Ba2OBr2 (Ibam); HSE; computed VBM–CBM gap: 4.4 eV
BeMn2Si2O7 (P-421m); r²SCAN; computed VBM–CBM gap: 3.4 eV
HgScO2F (Pmmm); HSE; computed VBM–CBM gap: 3.9 eV
LiCaN (Pnma); HSE; computed VBM–CBM gap: 2.4 eV
SrSiO2(OH)2 (Fdd2); r²SCAN; computed VBM–CBM gap: 5.8 eV
KTaWO6 (Ima2); HSE; computed VBM–CBM gap: 4.8 eV
RbAlTe2 (C2/c); r²SCAN; computed VBM–CBM gap: 2.4 eV
Mg2SbI (P-3m1); r2SCAN+rVV10; computed VBM–CBM gap: 1.5 eV